Simulation summary

When Mo54Al17Ni17Zr12 metallic glass is calculated with r2SCAN (remark: a learned potential made the glass; the density missed its lab check), the tensile modulus is 128.582 GPa, the mean coordination by solid-angle shells is 12.498 and the mean bond length by solid-angle shells is 2.827 Å. We ran r2SCAN on amorphous Zr42Ta30Ca20Mg8 (remark: a learned potential made the glass; the density missed its lab check) and found that its tensile modulus is 44.342 GPa, its mean coordination by solid-angle shells is 12.093 and its mean bond length by solid-angle shells is 3.249 Å. We ran r2SCAN on Zr60Al23Ni17 metallic glass (remark: a learned potential made the glass; the density missed its lab check) and found that its tensile modulus is 82.490 GPa, its mean coordination by solid-angle shells is 12.123 and its mean bond length by solid-angle shells is 3.006 Å. When W58Ta37Y5 metallic glass is calculated with r2SCAN (remark: a learned potential made the glass; the density missed its lab check), the tensile modulus is 135.815 GPa, the mean coordination by solid-angle shells is 12.713 and the mean bond length by solid-angle shells is 2.986 Å. When Ag4In2Mg in P6_3/mmc is calculated with r2SCAN, the tensile modulus is 58.2 GPa and the elastic anisotropy index Aᵁ is 1.4.